DFT results

triclinic SrIn7Sn4 intermetallic [P-1, no. 2]
functional: r²SCAN
mean Bader basin volume (Sr): 21.4 Å³
mean Bader basin volume (In): 27.7 Å³
mean Bader basin volume (Sn): 31.4 Å³

trigonal RbK2Gd(AsO4)2 [P-3m1, no. 164]
functional: r²SCAN shifted to the HSE06 gap
onset of direct absorption at 1 per μm: 6.05 eV
calculated onset above band gap: 0.30 eV
onset of direct absorption at 10 per μm: 6.93 eV
direct absorption at 589 nm: 0.00 per μm
efficiency of an ideal solar cell 0.5 μm thick by direct absorption: 0.0 %

tetragonal MoPd6Au intermetallic [P4/mmm, no. 123]
functional: r²SCAN
mean Bader basin volume (Mo): 13.2 Å³
mean Bader basin volume (Pd): 15.1 Å³
mean Bader basin volume (Au): 17.7 Å³

tetragonal CaRuSi (calcium ruthenium silicide) [P4/nmm, no. 129]
functional: r²SCAN
states at the Fermi level: 0.32 per eV per atom

monoclinic Tl3PmSm2S6 (thallium promethium samarium sulfide) [C2/m, no. 12]
functional: r²SCAN+rVV10
nearest neighbours (Sm–S): 2.81 Å
nearest neighbours (Pm–S): 2.82 Å
nearest neighbours (Tl–S): 3.22 Å

CsCl-type RbI [Pm-3m, no. 221]
functional: r²SCAN+rVV10
mean electron effective mass: 0.30 electron masses
experiment: RbI (phase not stated): electron mass = 0.72 m_e (polaron mass, at 5 K or lower, cyclotron resonance)

monoclinic MgCoMn3O8 (magnesium cobalt manganese oxide) [C2/m, no. 12]
functional: r²SCAN+U shifted to the HSE06 gap
refractive index at long wavelengths: 2.21
electronic permittivity: 4.88
refractive index at 589 nm: 2.31
birefringence at long wavelengths: 0.340
birefringence at 589 nm: 0.385
Abbe number: 16

hexagonal YNi2Al intermetallic [P63/mmc, no. 194]
functional: r²SCAN
wavelength (dip in reflectance): 390 nm
reflectance (dip in reflectance): 41 %

orthorhombic Mn2RhCu intermetallic [Pmm2, no. 25]
functional: r²SCAN
colour CIELAB (L*): 80
colour CIELAB (a*): 0.00
colour CIELAB (b*): 1
colour CIELAB (C*): 1

monoclinic MnAu4Al intermetallic [C2/m, no. 12]
functional: r²SCAN
quadrupole coupling size (Al): 2.15 MHz
highest NQR line (Al): 0.638 MHz

orthorhombic Ba2Cu2O5 (barium copper oxide) [Pbam, no. 55]
functional: r²SCAN
formation energy: -1.68 eV per atom

monoclinic AgPdF4 (silver palladium fluoride) [P21/c, no. 14]
functional: r²SCAN
elastic constant (C46): -7.8 GPa

tetragonal ZrVO4 (zirconium vanadium oxide) [I41/a, no. 88]
functional: r²SCAN+U
density: 5.35 g/cm³

LaYSc2 [Cmmm]
functional: r²SCAN
interband ε2 (0.5 eV): 86
interband ε2 (0.75 eV): 56
interband ε2 (1 eV): 38
interband ε2 (1.25 eV): 32
interband ε2 (1.5 eV): 27
interband ε2 (2 eV): 18

hexagonal Rb6MgO4 (rubidium magnesium oxide) [P63mc, no. 186]
functional: r²SCAN
r2SCAN gap without the coupling: 1.80 eV

tetragonal Sr5Sb3F [I4/mcm, no. 140]
functional: r²SCAN+rVV10 shifted to the HSE06 gap
calculated onset above band gap: 0.16 eV
onset of direct absorption at 10 per μm: 1.91 eV
direct absorption at 589 nm: 15 per μm
efficiency of an ideal solar cell 0.5 μm thick by direct absorption: 28.7 %

monoclinic Cu2PdF6 (copper palladium fluoride) [C2/c, no. 15]
functional: r²SCAN
formation energy: -1.58 eV per atom

orthorhombic Fr3IF2 [Immm, no. 71]
functional: r²SCAN+rVV10 shifted to the HSE06 gap
onset of direct absorption at 1 per μm: 4.82 eV
calculated onset above band gap: 0.09 eV
onset of direct absorption at 10 per μm: 5.80 eV
direct absorption at 589 nm: 0.00 per μm
efficiency of an ideal solar cell 0.5 μm thick by direct absorption: 0.0 %

monoclinic Na3Cr(BO3)(PO4) [P21/m, no. 11]
functional: HSE06
sizes of the largest moments within atomic spheres (Cr): 2.46 μB

PrPd2Al [Pnma]
functional: r²SCAN
resistivity times mean free path along worst axis: 25.5 ×10⁻¹⁶ Ω m²

tetragonal Zr3Mn2Ga intermetallic [P4/mmm, no. 123]
functional: r²SCAN
mean Bader basin volume (Zr): 17.5 Å³
mean Bader basin volume (Mn): 19.6 Å³
mean Bader basin volume (Ga): 21.3 Å³

monoclinic Ba8PtAg2In intermetallic [P2/m, no. 10]
functional: r²SCAN
states at the Fermi level: 0.95 per eV per atom

rhombohedral Ge3H [R-3m, no. 166]
functional: r²SCAN+rVV10
distance to the next valence band: 0.00 eV

CsCdPuSe3 [Cmcm]
functional: r²SCAN+rVV10
electron mass (along c): 1.9 m_e
electron mass (along a): 5.7 m_e

LaCo5Ga7 [Imm2]
functional: r²SCAN
mean Bader basin volume (La): 19.8 Å³
mean Bader basin volume (Co): 13.1 Å³
mean Bader basin volume (Ga): 15.0 Å³

triclinic C18H20N2NiO4 [P-1, no. 2]
functional: r²SCAN+rVV10
bulk modulus: 13 GPa

monoclinic Ca3Ir4Al7 intermetallic [C2/m, no. 12]
functional: r²SCAN
states at the Fermi level per eV per atom of its element (Ca 3d): 0.28
states at the Fermi level per eV per atom of its element (Ir 5d): 0.40
states at the Fermi level per eV per atom of its element (Al 3p): 0.35

monoclinic Zr2Ni2Ge (zirconium nickel germanide) [C2/c, no. 15]
functional: r²SCAN
colour CIELAB (L*): 76
colour CIELAB (a*): 4
colour CIELAB (b*): 4
colour CIELAB (C*): 5

SrMnN2 [Cmce]
functional: r²SCAN
distance to the next valence band of its spin: 0.32 eV

trigonal Zr4CSb2P [P-3m1, no. 164]
functional: r²SCAN
field gradient Vzz (C): 0.01 ×10²¹ V/m²
field gradient Vzz (Sb): -9.82 ×10²¹ V/m²
field gradient's asymmetry (Sb): 0.00
quadrupole coupling size (Sb): 129 MHz
highest NQR line (Sb): 38.7 MHz
field gradient Vzz (P): 0.73 ×10²¹ V/m²

monoclinic AgIn(SO4)2 [C2/m, no. 12]
functional: r²SCAN
mean Bader basin volume (Ag): 20.0 Å³
mean Bader basin volume (In): 11.2 Å³
mean Bader basin volume (S): 3.6 Å³
mean Bader basin volume (O): 15.1 Å³

MnSnOCl2 [Cmcm]
functional: r²SCAN+U+rVV10 shifted to the HSE06 gap
refractive index at long wavelengths: 2.11
electronic permittivity: 4.43
refractive index at 589 nm: 2.19
birefringence at long wavelengths: 0.107
birefringence at 589 nm: 0.120
Abbe number: 17